Within r2SCAN+rVV10, CuCrO4 (P21/m) is found to have a modulus of rigidity (G) of 39 GPa and a tensile modulus of 98 GPa.
NaAlZr2N4 (Cmcm) was studied in r2SCAN+rVV10, where its modulus of rigidity (G) equals 91 GPa and its tensile modulus equals 227 GPa.
Ba2Nb4O7 (P4/mmm) was studied in r²SCAN, where its modulus of rigidity (G) equals 89 GPa and its tensile modulus equals 227 GPa.
Nb16Sn5C12 (P-6m2) was studied in r2SCAN+rVV10, where its modulus of rigidity (G) equals 110 GPa and its tensile modulus equals 280 GPa.
Within r2SCAN+rVV10, InNbMoO7 (P2_1/m) is found to have a modulus of rigidity (G) of 41 GPa and a tensile modulus of 107 GPa.
Within r²SCAN, CsHf2N3 (R-3m) is found to have a modulus of rigidity (G) of 48 GPa and a tensile modulus of 130 GPa.
Bi2SCl4 (I4/mcm) was studied in r2SCAN+D4, where its modulus of rigidity (G) equals 11 GPa and its tensile modulus equals 27 GPa.
Within r²SCAN, Ti2ReBe (P4/mmm) is found to have a modulus of rigidity (G) of 73 GPa and a tensile modulus of 192 GPa.